First-principles data

Task: estimate the r²SCAN+rVV10 result for AlBiBa$_2$Te$_5$ (Cmc2$_1$, orthorhombic).
Answer: compression modulus 33 GPa

Q: What does r²SCAN give for PdNbHf (P4/nmm, tetragonal)?
A: The compression modulus is 154 GPa.

Task: estimate the r²SCAN result for Al$_2$WTi$_5$ (I4/mmm, tetragonal).
Answer: compression modulus 134 GPa

Task: estimate the r²SCAN result for InNbTa$_4$ (C2/m, monoclinic).
Answer: compression modulus 179 GPa

Task: estimate the r²SCAN result for BiBaF$_5$ (C2/c, monoclinic).
Answer: compression modulus 71 GPa

Q: What does r²SCAN give for Al$_4$InCo (Pmma, orthorhombic)?
A: The compression modulus is 97 GPa.

Q: What does r²SCAN give for Fe3Si (Pm-3m)?
A: The compression modulus is 168 GPa.

Q: What does r²SCAN+rVV10 give for C11H12Cl2 (P-1)?
A: The compression modulus is 11 GPa.

Q: What does r²SCAN give for Al$_3$Au$_6$Eu$_2$ (R$\bar{3}$c, rhombohedral)?
A: The compression modulus is 98 GPa.

Q: What does r²SCAN give for SnIn$_4$Ag$_3$Sr$_2$ (P$\bar{4}$m2, tetragonal)?
A: The compression modulus is 51 GPa.

Task: estimate the r²SCAN result for Ba4Pd3Au (Pmm2).
Answer: compression modulus 34 GPa

Q: What does r²SCAN give for Pd$_6$La$_2$BAs (R$\bar{3}$m, rhombohedral)?
A: The compression modulus is 123 GPa.

Task: estimate the r²SCAN result for Zn$_2$Ag$_5$Mg$_5$ (R$\bar{3}$m, rhombohedral).
Answer: compression modulus 70 GPa

Q: What does r²SCAN+U give for Ni$_5$O$_8$ (Imm2, orthorhombic)?
A: The compression modulus is 151 GPa.

Task: estimate the r²SCAN result for VNb$_3$C$_2$As$_2$ (P3m1, trigonal).
Answer: compression modulus 214 GPa

Task: estimate the r²SCAN result for NdSF (P4/nmm).
Answer: compression modulus 107 GPa

Task: estimate the r²SCAN result for ordered Sc$_2$Mg$_{0.5}$Zn$_{0.5}$Al (R$\bar{3}$m, rhombohedral).
Answer: compression modulus 74 GPa

Q: What does r²SCAN+U give for Fe$_3$LaBa$_2$O$_9$ (P$\bar{3}$m1, trigonal)?
A: The compression modulus is 163 GPa.

Q: What does r²SCAN give for CoMn (Pm$\bar{3}$m, cubic)?
A: The compression modulus is 206 GPa.

Task: estimate the r²SCAN+U result for Mn$_4$LaSr$_3$O$_{10}$ (Pm, monoclinic).
Answer: compression modulus 116 GPa

Task: estimate the r²SCAN result for AlCu$_2$F$_6$ (Pnnm, orthorhombic).
Answer: compression modulus 51 GPa

Q: What does r²SCAN give for Sc4AsS4 (I4/m)?
A: The compression modulus is 79 GPa.

Q: What does r²SCAN give for NiLuP (P6$_3$/mmc, hexagonal)?
A: The compression modulus is 140 GPa.

Task: estimate the r²SCAN result for SnTaTi$_2$ (P4/mmm, tetragonal).
Answer: compression modulus 139 GPa